First-principles data

Formula; Method; Remark; Result
adsorbed CNH on Si-terminated NiSi2(111); rev-vdW-DF2; -; "nearest-neighbour C_ads–Si_surf distance 1.99 Å; nearest-neighbour C_ads–Ni_surf distance 1.99 Å; nearest-neighbour N_ads–Si_surf distance 1.77 Å; intra-adsorbate C–N bond length 1.42 Å; intra-adsorbate N–H bond length 1.02 Å"
cyclo-CH(SiCl3)CHCHCHCH adsorption structure on CoSi2(110) with Co/Si surface termination; rev-vdW-DF2; -; "nearest-neighbour C_ads–Si_surf distance 1.98 Å; nearest-neighbour C_ads–Co_surf distance 2.12 Å; intra-adsorbate Cl–Si bond length 2.05 Å; intra-adsorbate Si–C bond length 1.87 Å; maximum C-C bond length within the adsorbate 1.55 Å"
CHCHCHC* on Si-terminated t-WSi2(112); rev-vdW-DF2; -; "nearest-neighbour C_ads–Si_surf distance 1.87 Å; nearest-neighbour C_ads–W_surf distance 2.29 Å; maximum C-C bond length within the adsorbate 1.49 Å; longest intra-adsorbate C-H bond length 1.10 Å"
Pt(cyclo[C(CH2)CHCHCHCH])(CH3)3 adsorbed on Si-terminated PtSi(011) (axes b < a < c); rev-vdW-DF2; "a pose with a barely broken bond is lower; some starts fell apart, so it may be short-lived"; "nearest-neighbour C_ads–Si_surf distance 1.94 Å; longest intra-adsorbate Pt-C bond length 2.39 Å; maximum C-C bond length within the adsorbate 1.48 Å"